{"formula": "tetragonal RbCrSCl", "sg": "P4/nmm, tetragonal", "xc": "r2SCAN+rVV10", "E_form [eV atom⁻¹]": -1.52}
{"formula": "cubic PdHg4", "sg": "Im-3m, cubic", "xc": "r2SCAN, for the best-conducting or the mean polarisation", "energy of the first plasmon for the polarisation of highest conductivity or averaged over polarisations [eV]": 8.69}
{"formula": "rhombohedral lead zinc tungstate", "sg": "R3m, rhombohedral", "xc": "r²SCAN", "E_form [eV atom⁻¹]": -1.78}
{"formula": "orthorhombic MnNiCuGe2", "sg": "Pmma, orthorhombic", "xc": "r²SCAN", "cell volume per atom [A^3/atom]": 14.1}
{"formula": "ZrTiN2", "sg": "R-3m", "xc": "PBEsol with the coupling to phonons", "Sommerfeld constant γ [mJ/(mol K²)]": 6.07}
{"formula": "orthorhombic Na2NiSe2", "sg": "Cmc2_1, orthorhombic", "xc": "r²SCAN", "high-frequency dielectric constant ε∞": 7.22, "lowest zone-centre optical mode frequency [cm-1]": 27, "max. Gamma-point phonon frequency (incl. LO/TO splitting) [cm-1]": 292}
{"formula": "orthorhombic RbSnF3", "sg": "Pnma, orthorhombic", "xc": "the Bethe-Salpeter equation (on r2SCAN's bands)", "lowest singlet exciton binding energy from the Bethe–Salpeter equation [eV]": 1.181, "first bright exciton energy above S1 [meV]": 102, "energy of the first non-dark singlet exciton relative to the lowest singlet [meV]": 102, "total oscillator strength f_tot of the first bright exciton [per nm³]": 3.67, "oscillator strength f of the lowest-energy bright exciton, maximized over light polarization [per nm³]": 11.0, "singlet–triplet energy gap ΔEST [meV]": 1055.1}
{"formula": "monoclinic KGeBrF2", "sg": "P2_1, monoclinic", "xc": "HSE", "calculated minimum direct band gap [eV]": 4.76}